First-principles data

## In diffusion along the coincidence-site-lattice interface between Cu(111) and N-terminated WC-structured TaN(0001), matched at 4:3 surface cells, rotated by 30°, TaN strained by -0.6% and -0.6%
RPBE results
remark: the same calculation in r2SCAN missed its lab check; an idealized interface
migration barrier of the pair of substitutional In and a vacancy on Cu sites (along [-101]): 0.60 eV
migration barrier of the pair of substitutional In and a vacancy on Cu sites (along [1-21]): 0.60 eV